DFT results

formula, system, theory, remark, result
amorphous Ga-Zn mixed oxide with a molar Ga-to-Zn ratio of 1:1, nearest metal to an H on metal at interstitial H (charge -1), HSE06 ΔSCF on r²SCAN geometries, "not checked against measurements; a learned potential made the glass; without the cell's charged background, about 0.2 eV higher per unit of positive charge; some sites include a lasting rearrangement of the glass; most sites probably have a lower form", "Zn 2p ⟨ΔE_b⟩ over 6 Zn sites (zero at the mean Zn binding energy of the film without defects) -0.06 eV; minimum Zn 2p core-level binding-energy shift over 6 Zn sites (relative to the Zn mean in the defect-free film) -0.58 eV; maximum ΔE_B(Zn 2p) over 6 Zn-occupied sites, referenced to the mean for Zn in the defect-free film 0.38 eV"
amorphous InGaZnO_x (In/Ga/Zn molar ratio 4/2/3), "Zn atom (with a share of the trapped electrons; neighbours O at 1.96, 1.96 and 2.05 Å; nearest metal In at 2.74 Å; 2.91 Å from the defect) at interstitial H (charge -1; as a hydroxyl; nearest metals Zn at 2.3 Å, Ga at 2.5 Å, Zn at 2.6 Å, In at 2.8 Å and Zn at 2.9 Å)", r²SCAN ΔSCF, "not checked against measurements; a learned potential made the glass; it may ionize in a larger cell; metals trap two of the electrons, and in HSE06 such forms are almost never as stable as charge +1; includes a lasting rearrangement of the glass; without the cell's charged background, about 0.2 eV higher per unit of positive charge", Zn 2p core-level binding energy shift relative to the Zn average in the defect-free film -0.37 eV
amorphous InGaZnO_x (In/Ga/Zn molar ratio 1/2/1), "Zn atom (neighbours O at 1.94, 2.05, 2.07, 2.09 and 2.13 Å; nearest metal Ga at 2.83 Å), defect-free, melt-quenched sample 2", LAK ΔSCF on r²SCAN geometries, not checked against measurements; a learned potential made the glass, Zn 2p core-level binding energy shift relative to the Zn average in the defect-free film -0.15 eV
a-Al2O3/a-InGaZn4O7 stack, Zn atom (bonded to 3 O at 1.97 to 2.09 Å and 1 C at 2.04 Å; bonded to the added C; 3.8 Å into the amorphous InGaZn4O7 from the interface) at C on O's site with added H (charge 0; spin moment 1 μB; 1.4 Å into the amorphous InGaZn4O7 from the interface) in a stack, HSE06 ΔSCF, atoms' shifts narrowly missed their lab check; one small model of the interface; the mean of any spin-split line; includes a wider rearrangement of the stack; a lower structure may be missing, Zn 2p CLS vs. the same atom with the defect absent 0.09 eV
a-HfO2/a-InGa3Zn2O8 stack, Zn atom (bonded to 4 O at 1.88 to 2.13 Å; 2.2 Å from the defect's centre; 4.3 Å into the amorphous InGa3Zn2O8 from the interface) at an O vacancy (charge +2; 2.5 Å into the amorphous InGa3Zn2O8 from the interface) in a stack, HSE06 ΔSCF, atoms' shifts narrowly missed their lab check; one small model of the interface; includes a wider rearrangement of the stack, Zn 2p XPS peak shift toward higher binding energy from the average position inside the amorphous InGa3Zn2O8 before the defect is introduced 1.09 eV
amorphous In-Zn mixed oxide with a molar In-to-Zn ratio of 1:3, "Zn atom (neighbours O at 1.93, 1.93 and 2.03 Å; H at 1.60 Å; nearest metal Zn at 2.62 Å; 1.6 Å from the defect) at an O vacancy holding one H (charge +1; as H on metal; the missing O was bonded to 2 In and 2 Zn; nearest metals Zn at 1.8 Å, Zn at 2.3 Å, In at 2.5 Å, In at 2.6 Å and Zn at 2.8 Å)", r²SCAN ΔSCF, "not checked against measurements; a learned potential made the glass; without the cell's charged background, about 0.2 eV higher per unit of positive charge", Zn 2p core-level binding energy shift relative to the Zn average in the defect-free film 0.26 eV
amorphous In-Zn mixed oxide with a molar In-to-Zn ratio of 1:5, "Zn atom (neighbours O at 1.89, 2.02 and 2.07 Å; H at 1.58 Å; nearest metal Zn at 2.86 Å; 1.58 Å from the defect) at interstitial H (charge -1; as H on metal; nearest metals Zn at 1.6 Å, Zn at 1.9 Å, Zn at 2.4 Å, Zn at 2.4 Å and Zn at 2.9 Å)", r²SCAN ΔSCF, "not checked against measurements; a learned potential made the glass; usually not the lowest form at this charge; without the cell's charged background, about 0.2 eV higher per unit of positive charge", Zn 2p core-level binding energy shift relative to the Zn average in the defect-free film -0.02 eV
InGaZnO4 in a low-density amorphous state at 5.24 g/cm³, "Zn atom (with a share of the trapped electrons; neighbours O at 1.94 and 2.07 Å; nearest metal Ga at 2.51 Å; 1.57 Å from the defect) at an O vacancy (charge 0; the missing O was bonded to 1 In, 1 Ga and 1 Zn; nearest metals Zn at 1.6 Å, Ga at 1.8 Å, In at 2.5 Å, Zn at 2.6 Å and In at 3.1 Å)", LAK ΔSCF on r²SCAN geometries, not checked against measurements; a learned potential made the glass, Zn 2p core-level binding energy shift relative to the Zn average in the defect-free film 0.41 eV
amorphous In-Zn mixed oxide with a molar In-to-Zn ratio of 1:1, "Zn atom (neighbours O at 1.97, 2.00 and 2.07 Å; H at 1.65 Å; nearest metal Zn at 2.67 Å; 1.65 Å from the defect) at interstitial H (charge -1; as H on metal; nearest metals Zn at 1.6 Å, In at 1.9 Å, Zn at 2.4 Å, Zn at 2.7 Å and In at 2.8 Å)", LAK ΔSCF on r²SCAN geometries, "not checked against measurements; a learned potential made the glass; usually not the lowest form at this charge; without the cell's charged background, about 0.2 eV higher per unit of positive charge", Zn 2p core-level binding energy shift relative to the Zn average in the defect-free film 0.22 eV
amorphous InGaZnO_x (In/Ga/Zn molar ratio 1/1/4), "Zn atom (neighbours O at 1.96, 1.97 and 2.08 Å; H at 1.65 Å; nearest metal Zn at 2.87 Å; 1.65 Å from the defect) at interstitial H (charge -1; as H on metal; nearest metals Zn at 1.7 Å, In at 2.0 Å, Zn at 2.4 Å, Zn at 3.1 Å and Ga at 3.3 Å)", LAK ΔSCF on r²SCAN geometries, "not checked against measurements; a learned potential made the glass; usually not the lowest form at this charge; without the cell's charged background, about 0.2 eV higher per unit of positive charge", Zn 2p core-level binding energy shift relative to the Zn average in the defect-free film 0.23 eV
amorphous InGaZnO_x (In/Ga/Zn molar ratio 2/1/1), "Zn atom (neighbours O at 2.01, 2.09, 2.11, 2.16, 2.19 and 2.22 Å; nearest metal In at 2.99 Å), defect-free, melt-quenched sample 2", r²SCAN ΔSCF, not checked against measurements; a learned potential made the glass, Zn 2p core-level binding energy shift relative to the Zn average in the defect-free film -0.28 eV
amorphous InGaZnO_x (In/Ga/Zn molar ratio 2/2/1), "Zn atom (neighbours O at 1.98, 1.99, 2.01, 2.06 and 2.27 Å; nearest metal Ga at 2.72 Å), defect-free, melt-quenched sample 4", HSE06 ΔSCF on r²SCAN geometries, not checked against measurements; a learned potential made the glass, Zn 2p core-level binding energy shift relative to the Zn average in the defect-free film -0.30 eV
a-SiO2/a-InGaZnO4 stack, Zn atom (bonded to 5 O at 1.99 to 2.18 Å; 2.0 Å into the amorphous InGaZnO4 from the interface) in a stack, PBEsol ΔSCF on HSE06 geometries, atoms' shifts narrowly missed their lab check; one small model of the interface, Zn 2p chemical shift from the average binding energy in the bulk-like region of the amorphous InGaZnO4 0.28 eV; initial-state ΔBE(Zn 2p) vs. mean line in the a-InGaZnO4 interior 0.00 eV; total minus initial-state Zn 2p core-level shift (both relative to the mean line inside the amorphous InGaZnO4) 0.28 eV
amorphous In-Ga-Zn oxide (In:Ga:Zn = 2:1:3), nearest metal to an H on metal at an O vacancy holding one H (charge -1; with two electrons trapped on metals), HSE06 ΔSCF on r²SCAN geometries, "not checked against measurements; a learned potential made the glass; without the cell's charged background, about 0.2 eV higher per unit of positive charge; some sites may ionize in a larger cell; some sites include a lasting rearrangement of the glass; most sites are probably less stable than at charge +1", "Zn 2p ⟨ΔE_b⟩ over 5 Zn sites (zero at the mean Zn binding energy of the film without defects) 0.34 eV; minimum Zn 2p core-level binding-energy shift over 5 Zn sites (relative to the Zn mean in the defect-free film) -0.14 eV; maximum ΔE_B(Zn 2p) over 5 Zn-occupied sites, referenced to the mean for Zn in the defect-free film 0.62 eV"
amorphous In-Ga-Zn oxide (In:Ga:Zn = 1:3:2), "Zn atom (neighbours O at 1.97, 2.04, 2.08 and 2.16 Å; nearest metal Ga at 3.15 Å; 3.43 Å from the defect) at interstitial H (charge +1; as a hydroxyl; nearest metals Ga at 2.4 Å, In at 2.7 Å, In at 2.7 Å, Ga at 3.0 Å and Zn at 3.3 Å)", LAK ΔSCF on r²SCAN geometries, "not checked against measurements; a learned potential made the glass; without the cell's charged background, about 0.2 eV higher per unit of positive charge", Zn 2p core-level binding energy shift relative to the Zn average in the defect-free film 0.60 eV
a-HfO2/a-In3GaZn2O8 stack, Zn atom (bonded to 4 O at 1.96 to 2.00 Å and 1 Ag at 2.59 Å; bonded to the added Ag; 2.7 Å into the amorphous In3GaZn2O8 from the interface) at interstitial Ag (charge +1; 0.5 Å into the amorphous In3GaZn2O8 from the interface) in a stack, PBEsol ΔSCF on HSE06 geometries, atoms' shifts narrowly missed their lab check; one small model of the interface; includes a wider rearrangement of the stack; atoms move off their sites, Zn 2p CLS vs. the same atom with the defect absent 0.29 eV; contribution of initial-state effects to the zinc 2p XPS shift compared with the same atom without the defect 0.67 eV; contribution of final-state screening to the zinc 2p XPS shift compared with the same atom without the defect -0.38 eV